First-principles data

The recoil ejection of Ge from the surface of pristine Si0.5Ge0.5(100) in the p(2×2) asymmetric-dimer configuration (kick 50° from the outward normal at a random open azimuth to the Ge atom, which has 2 Ge-Ge and 1 Ge-Si bonds to the surface and is outermost, 1.22 nm² cell at 0 K, one trajectory after a recoil of 11.74 eV) was studied in r2SCAN molecular dynamics, where its spin moment inside the atomic spheres of the germanium at 14.46 fs equals 0.00 Bohr magnetons, its spin moment inside the atomic spheres of the germanium at 30.63 fs equals 0.00 Bohr magnetons, its spin moment inside the atomic spheres of the germanium at 50.62 fs equals 0.57 Bohr magnetons, its spin moment inside the atomic spheres of the germanium at 71.95 fs equals 0.67 Bohr magnetons, its spin moment inside the atomic spheres of the germanium at 96.1 fs equals 0.69 Bohr magnetons and its spin moment inside the atomic spheres of the germanium at 122.44 fs equals 0.67 Bohr magnetons.
The recoil ejection of Ge from the surface of bare (100) face of Ge with tilted dimers in p(2×2) periodicity (kick 25° from the outward normal at a random open azimuth to the Ge atom, which has 3 Ge-Ge bonds to the surface and is outermost, 1.28 nm² cell at 0 K, one trajectory after a recoil of 6.147 eV) was studied in r2SCAN molecular dynamics, where its spin moment inside the atomic spheres of the germanium at 14.36 fs equals 0.00 Bohr magnetons, its spin moment inside the atomic spheres of the germanium at 32.57 fs equals 0.00 Bohr magnetons, its spin moment inside the atomic spheres of the germanium at 52.31 fs equals 0.46 Bohr magnetons, its spin moment inside the atomic spheres of the germanium at 81.89 fs equals 0.63 Bohr magnetons, its spin moment inside the atomic spheres of the germanium at 118.94 fs equals 0.69 Bohr magnetons and its spin moment inside the atomic spheres of the germanium at 172.85 fs equals 0.74 Bohr magnetons.